HSE06 predicts that K2BeZnP2 (space group Pmmn) has a formation energy of -0.50 eV per atom.

PBEsol predicts that tetragonal NbSiAs (space group P4/nmm, No. 129) has a formation energy of -0.68 eV per atom.

r²SCAN+rVV10 gives tetragonal rubidium palladium chloride Rb2PdCl4 (space group P4/mmm, No. 123) a formation energy of -1.67 eV per atom.

r²SCAN+rVV10 gives tetragonal YSeS (space group P4/nmm, No. 129) a formation energy of -1.93 eV per atom.

r²SCAN+rVV10 predicts that monoclinic Ca2Pb(TeO3)3 (space group P21/c, No. 14) has a formation energy of -1.84 eV per atom.

r2SCAN predicts that Na2Pb2O3 (space group R32) has a formation energy of -1.32 eV per atom.

r2SCAN predicts that cubic intermetallic Sc2OsIr (space group Fm-3m, No. 225) has a formation energy of -0.77 eV per atom.

r2SCAN predicts that orthorhombic intermetallic GaAl (space group Aem2, No. 39) has a formation energy of 0.06 eV per atom.

r2SCAN gives tetragonal intermetallic Hf2Pd2GaBi (space group P-4m2, No. 115) a formation energy of -0.59 eV per atom.

PBEsol predicts that trigonal technetium platinum boride Tc2Pt3B2 (space group P-3m1, No. 164) has a formation energy of -0.27 eV per atom.

PBE predicts that cubic intermetallic Li2MgGa (space group F-43m, No. 216) has a formation energy of -0.24 eV per atom.

r2SCAN gives Na2TiN2 (space group C2/c) a formation energy of -0.91 eV per atom.

r²SCAN+rVV10 predicts that tetragonal mercury zinc beryllium telluride HgZnBe2Te4 (space group I-4, No. 82) has a formation energy of -0.39 eV per atom.

r2SCAN gives rhombohedral yttrium scandium telluride YScTe2 (space group R-3m, No. 166) a formation energy of -1.39 eV per atom.

r2SCAN predicts that rutile PbO2 has a formation energy of -0.96 eV per atom. When PbO2 (P42/mnm) is measured, the formation enthalpy is -277.4 kJ/mol (plattnerite, 298.15 K).

PBEsol predicts that perovskite MgCoH3 has a formation energy of -0.28 eV per atom.

r²SCAN+rVV10 predicts that TlPb2Bi (space group P4/mmm) has a formation energy of 0.00 eV per atom.

r²SCAN+rVV10 gives K2ThSb2 (space group P-3m1) a formation energy of -0.73 eV per atom.

r2SCAN predicts that TiNbO3N (space group Imm2) has a formation energy of -2.59 eV per atom.

r2SCAN gives orthorhombic NaCaSbO4 (space group Pmc21, No. 26) a formation energy of -2.24 eV per atom.

PBE0 gives orthorhombic TeO2 (space group Fdd2, No. 43) a formation energy of -0.93 eV per atom. As measured, TeO2 (P41212) has a formation enthalpy of -321 kJ/mol (298 K).

HSE06 predicts that Li4BeP2 (space group R3m) has a formation energy of -0.63 eV per atom.

HSE06 predicts that rhombohedral Sr2SeS (space group R-3m, No. 166) has a formation energy of -2.29 eV per atom.

PBEsol predicts that cubic intermetallic Li6Pt7Al16 (space group Fm-3m, No. 225) has a formation energy of -0.75 eV per atom.

r²SCAN+rVV10 predicts that rhombohedral cesium rubidium silver antimonide CsRb2Ag3Sb2 (space group R-3m, No. 166) has a formation energy of -0.42 eV per atom.

r2SCAN gives hexagonal holmium titanium boride HoTiB4 (space group P6/mmm, No. 191) a formation energy of -0.88 eV per atom.

r2SCAN gives orthorhombic silver mercury iodide Ag2HgI4 (space group Pmn21, No. 31) a formation energy of -0.31 eV per atom.

rev-vdW-DF2 predicts that monoclinic scandium aluminum selenide ScAlSe3 (space group Pm, No. 6) has a formation energy of -1.29 eV per atom.

HSE06 gives tetragonal lithium barium silver hydride LiBa2AgH6 (space group P4/mmm, No. 123) a formation energy of -0.44 eV per atom.

r2SCAN gives orthorhombic sodium lithium arsenide NaLi2As (space group Imm2, No. 44) a formation energy of -0.68 eV per atom.

r²SCAN+rVV10 gives CdTi(BO3)2 (space group R-3c) a formation energy of -2.62 eV per atom.

r2SCAN predicts that SrPt4Ge12 (space group Im-3) has a formation energy of -0.35 eV per atom.